Computed values

Crystal  Space group  Case  Theory  Remark  Substitution energy E$_{sub}$ [eV]
B2 RuAl  Pm-3m  Sb substituting for Ru, 1 in 16  DFT-LDA  -  1.54
stannite Cu$_2$SiTe$_4$Zn  I$\bar{4}$2m  iridium-for-zinc substitution, 1 in 4  PET-OMat-S (machine-learned potential)  -  1.96
Hf$_2$S$_4$Se$_2$Zr  P1  scandium-for-zirconium substitution, 1 in 4  rVV10  -  0.11
delafossite AgInO2  R-3m  Sc substituting for In, 1 in 7  HSE06 hybrid DFT  doubtful: it includes the strain energy of another functional's geometry  -5.09
BaCu2O2  I41/amd  Hf substituting for Cu, 1 in 12  r2SCAN meta-GGA  -  0.17
Sn$_2$TiV$_5$  P$\bar{4}$m2  germanium-for-tin substitution, 1 in 8  PET-MAD-S 1.6 (machine-learned potential)  -  -1.00
Al$_2$BaS$_2$Se$_2$  Cccm  arsenic-for-sulfur substitution, 1 in 8  DFT (PBEsol)  -  2.93
Cd$_4$Hg$_3$Te$_7$  R3m  magnesium-for-cadmium substitution (site 3 of 4), 1 in 12  r2SCAN meta-GGA  -  -0.96